Calculated properties

amorphous Al2O3 with 7.2 F per nm², surface Al atom (bonded to F and 3 O, and to C of the adsorbate; 1.5 Å below the adsorbate-free surface's top heavy atom) beside intact adsorbed GaMe3, coverage 0.90 per nm²
functional: HSE06 ΔSCF on r²SCAN+rVV10 geometries
remark: its lab check passed, but had no case like this; one small patch, and a learned potential made the glass; the surface is metastable, as it has a lower form; at best metastable, as a reacted form is lower; a bond of the surface opens
Al 2p3/2 relative binding energy (substrate line set to zero): 0.73 eV